Calculated properties

- monoclinic Nb2Se [C2/m, #12], T/K = 300: r²SCAN median phonon group velocity (heat-carrying modes, minimum-κ direction) 1.7 km s⁻¹, median lifetime of phonons carrying heat along the worst-conducting direction 15 ps
- orthorhombic Fe2KSe3 [Cmcm, #63]: r²SCAN vibrational free energy at 50 K 26 meV per atom, vibrational free energy at 100 K 19 meV per atom, vibrational free energy at 200 K -6 meV per atom, vibrational free energy at 298 K -42 meV per atom, vibrational free energy at 600 K -197 meV per atom, vibrational free energy at 1000 K -461 meV per atom
- monoclinic SnCuLaSe3 [P2_1/m, #11]: r²SCAN with spin–orbit coupling (remark: The undoped crystal's own electrons and holes change the coefficient by 10 μV/K or more up to 10¹⁸ per cm³ at 900 K, and the second set's often at heavier doping and lower temperature too. Those values hang on the gap, and on giving electrons and holes the same relaxation time. r2SCAN usually makes a gap too narrow) 600 K intrinsic carrier concentration 1.1e+15 cm⁻³, 900 K intrinsic carrier concentration 1.2e+17 cm⁻³
- tetragonal Bi2Pd4Zr3Sb2 [I-42m, #121], n-type conduction: HSE06 with spin–orbit coupling S at carrier concentration 1e+18 cm⁻³ and T = 900 K -292 μV K⁻¹, S at carrier concentration 1e+19 cm⁻³ and T = 900 K -475 μV K⁻¹, S at carrier concentration 1e+20 cm⁻³ and T = 900 K -301 μV K⁻¹, S at carrier concentration 1e+21 cm⁻³ and T = 900 K -132 μV K⁻¹
- MgGa2S4 [I-4]: HSE electronic contribution to the dielectric constant 4.69, index of refraction (n) 2.17, Δn 0.047, reflectance in the transparent region below the gap 0.136, α_e 20.5 Å³ per formula unit
- trigonal BiK3As6Se12 [P-3, #147]: r²SCAN+rVV10 and r²SCAN mean energy of the longitudinal polar phonons 18 meV
- BaMg5Si3 [Cmcm]: HSE06 with spin–orbit coupling intrinsic σ/τ along the a axis at room temperature 0.49 ×10¹⁸ per Ω m s, intrinsic σ/τ along the a axis at 600 K 3.3 ×10¹⁸ per Ω m s, intrinsic σ/τ along the a axis at 900 K 9.0 ×10¹⁸ per Ω m s, undoped electrical conductivity over relaxation time along the b axis at room temperature 1.1 ×10¹⁸ per Ω m s, undoped electrical conductivity over relaxation time along the b axis at 600 K 5.4 ×10¹⁸ per Ω m s, undoped electrical conductivity over relaxation time along the b axis at 900 K 11 ×10¹⁸ per Ω m s
- rhombohedral TbKS2 [R-3m, #166], T/K = 300: r²SCAN+rVV10 cubic anharmonic force as a percentage of the harmonic force at classical thermal displacements 20, percent of heat-carrying phonon scattering due to four-phonon processes 7, off-diagonal contribution to lattice thermal conductivity in percent 1